[r²SCAN] N dangling bond (two Si back-bonds) with S at the N site, near the polar-face Si3N4/GaN interface, 2.5 Å into the amorphous Si3N4 from interface 2, the N face, (000-1), of GaN against Si3N4 (remark: one site in one model; the glass itself may hold the carrier; the same calculation in HSE06 missed its lab check): thermodynamic charge transition level ε(+2/0) referenced to the GaN valence band maximum = 0.84 eV
[HISS] Ga vacancy decorated with H near the interface of an Al2O3 overlayer on GaN(0001), 0.8 Å into the GaN from interface 1, the Ga face, (0001), of GaN against Al2O3 (remark: one site in one model; includes a wider rearrangement of the stack; the same calculation in HSE06 missed its lab check): thermodynamic charge transition level ε(+4/+3) referenced to the GaN valence band maximum = 1.09 eV, thermodynamic charge transition level ε(+3/+2) referenced to the GaN valence band maximum = 1.52 eV, thermodynamic charge transition level ε(+2/-1) referenced to the GaN valence band maximum = 1.82 eV
[TASK] Ga-site vacancy with H added, near the interface of SiO2 on the polar faces of GaN, 3.3 Å into the GaN from interface 1, the Ga face, (0001), of GaN against SiO2 (remark: one site in one model; one charge is only metastable; the defect moves or rebonds away from this site; an unsure charge correction; the same calculation in HSE06 missed its lab check): thermodynamic charge transition level ε(+4/0) referenced to the GaN valence band maximum = -0.11 eV
[HSE] an O vacancy with 2 N in place of 2 O beside it near the interface of Al2SiO5 on GaN(0001), 0.8 Å into the amorphous Al2SiO5 from interface 1, the Ga face, (0001), of GaN against Al2SiO5 (remark: one site in one model; involves a charge at which two N have bonded as N2 or its anion; the defect moves or rebonds away from this site; includes a wider rearrangement of the stack; an unsure charge correction; its depth differs with its charge; this method missed its lab check): thermodynamic charge transition level ε(+3/0) referenced to the GaN valence band maximum = 1.69 eV
[r²SCAN] Al vacancy near the interface of pseudomorphic Al0.25Ga0.75N on GaN(0001), 4.2 Å into the Al0.25Ga0.75N from interface 1, the Ga face, (0001), of GaN against Al0.25Ga0.75N, at a site bonded to 4 N (remark: one site in one model; a metastable level in HSE06; the defect moves or rebonds away from this site; a broken-symmetry spin state; the same calculation in HSE06 missed its lab check): thermodynamic charge transition level ε(+2/+1) referenced to the GaN valence band maximum = 0.06 eV
[TASK] near-interface interstitial H atom in the pseudomorphic Al0.5Ga0.5N-on-GaN(0001) stack, 0.1 Å into the Al0.5Ga0.5N from interface 2, the N face, (000-1), of GaN against Al0.5Ga0.5N, bonded to 1 Ga + 1 N at charge +1, bonded to 2 Al + 1 Ga at charge -1 (remark: one site in one model; one charge is only metastable; the same calculation in HSE06 missed its lab check): thermodynamic charge transition level ε(+1/0) referenced to the GaN valence band maximum = 3.27 eV